r2SCAN meta-GGA gives a Ga atom (bonded to 4 O at 1.81 to 1.88 Å) in underdense amorphous InGaZnO4 of density 5.24 g/cm³ (quenched, defect-free, sample ID 5) (remark: such values missed their lab check; a learned potential made the glass) a gallium-71 quadrupolar coupling C_Q of -12.3 MHz and an EFG asymmetry parameter η of 0.43.